compound  symmetry  functional  remark  absorption threshold for vertical transitions at α = 1 μm⁻¹ [eV]  computed optical absorption onset relative to Eg [eV]  absorption threshold for vertical transitions at α = 10 μm⁻¹ [eV]  α_direct at λ = 589 nm [per μm]  theoretical maximum power conversion efficiency of a 0.5 μm thick solar cell from direct absorption [%]
Fr2LiCoF6 (francium lithium cobalt fluoride)  C2/m  r2SCAN+U shifted to the HSE06 gap  -  4.75  0.74  5.14  0.00  0.0
Sb(HF2)F4  C2/m  r2SCAN+rVV10 shifted to the HSE06 gap  -  7.41  0.62  7.85  0.00  0.0
Sr2SiS4  Pnma  r2SCAN shifted to the HSE06 gap  -  4.21  0.19  4.78  0.00  0.0
SrReH9 (strontium rhenium hydride)  P63/mmc  r2SCAN shifted to the HSE06 gap  -  5.57  0.71  5.97  0.00  0.0
K2HgGeO4  I-4  r2SCAN shifted to the HSE06 gap  -  3.06  0.12  3.96  0.00  3.6
RbInSnBr6  P312  r2SCAN+rVV10 shifted to the HSE06 gap  -  3.16  0.38  4.35  0.00  0.7
KTb(C2O4)(SO4)·H2O  P21/c  r2SCAN+rVV10 shifted to the HSE06 gap  4f levels left out  5.21  0.15  6.47  0.00  0.0
CaLa2CoO6 (calcium lanthanum cobalt oxide)  P-1  r2SCAN+U shifted to the HSE06 gap  -  3.25  0.21  3.59  0.00  2.4